{"formula": "glassy Si42.86N57.14", "case": "H_N, mean over sites", "xc": "HSE06", "remark": "this method failed its lab check in oxides; a learned potential made the glass; the carrier often lies away from the defect", "trap level Et − Ev (0/1-) [eV]": 3.24, "trap depth Ec − Et (0/1-) [eV]": 0.97}
{"formula": "glassy Ta28.57O71.43", "case": "O_i, mean over sites", "xc": "HSE06", "remark": "this method failed its lab check; a learned potential made the glass", "trap level Et − Ev (0/2-) [eV]": 2.02, "trap depth Ec − Et (0/2-) [eV]": 2.86, "trap level Et − Ev (1+/2-) [eV]": 1.97, "trap depth Ec − Et (1+/2-) [eV]": 2.92}
{"formula": "amorphous Al2O3", "case": "interstitial O, mean over sites", "xc": "HSE06", "remark": "this method failed its lab check; a learned potential made the glass", "trap level Et − Ev (0/2-) [eV]": 1.96, "trap depth Ec − Et (0/2-) [eV]": 3.50}